Calculated properties

## MoSi2 (C11b structure) with Mo replaced by Co at the (112)[1-10] STGB, GB solute coverage = 4.89 atoms nm⁻²
DFT (r2SCAN) results
shortest Co-Si distance: 2.30 Å
Bader charge of the Co solute: -0.37 e
expansion normal to the boundary, relative to the clean one: -0.08 Å